Simulation summary

Crystal	Symmetry	Case	Method	Remark	Electron affinity χ from a semilocal functional [eV]	Ionisation energy I at the semilocal level [eV]	measured
cinnabar-type HgTe (101̄0) surface	-	-	r2SCAN+rVV10	-	4.33	4.96	HgTe (F-43m): electron affinity = 5.5 eV, ionisation energy = 5.5 eV (photoelectric threshold)
orthorhombic Al₄Ge₃Sb₄SiO₂₄ (100) surface	Cmm2	-	r2SCAN+rVV10	-	5.36	8.25	-
TlYSe2	Fd-3m	(100) surface	r2SCAN+rVV10	-	3.02	4.22	-
monoclinic Li₂ZnGeSe₂S₂ (010) surface	Pc	-	r2SCAN+rVV10	-	3.71	6.37	-
orthorhombic RaBa(O₂)₂ (301) surface	Pnma	-	r2SCAN+rVV10	about 0.5 eV more on a face of like energy	0.70	4.14	-
monoclinic Ag₂MgSiSe₃S (001) surface	Cm	-	r2SCAN+rVV10	-	3.74	5.09	-
monoclinic LiScU₂O₄Cl₈ (010) surface	C2/m	-	r2SCAN+rVV10	-	6.06	8.17	-
monoclinic Cs₂MgGeTe₂Se₂ (100) surface	C2/c	-	r2SCAN+rVV10	a learned potential puts a cut that couldn't be used 0.08 J/m² lower	3.12	4.90	-
triclinic SnGeO₂F₄ (101) surface	P1̄	-	r2SCAN+rVV10	-	6.92	9.72	-
rocksalt BaTe (100) surface	-	-	r2SCAN+rVV10	-	2.67	4.58	BaTe (cubic, Fm-3m): electron affinity = 1.43 eV (298 K), ionisation energy = 4.8 eV (298 K, photoelectric threshold)
β-AgI (112̄0) surface	-	-	r2SCAN+rVV10	-	4.12	5.91	-
rhombohedral RbPaBr₆ (010) surface	R3̄m	-	r2SCAN+rVV10	-	5.20	7.18	-
monoclinic Cs₂Rb₂BaSrTh₂O₈ (001) surface	P2	-	r2SCAN meta-GGA	about 1.5 eV more on a face of like energy	-1.80	1.74	-